Simulation summary

reaction Ru(CH3)Cp(CO)2* + O* → Ru(CH3)Cp(CO)* + CO2* on Ru(0001) | RPBE//rev-vdW-DF2 (remark: a lower path, on which other bonds change too, may exist) | transition-state energy relative to the separately adsorbed reactants: 1.81 eV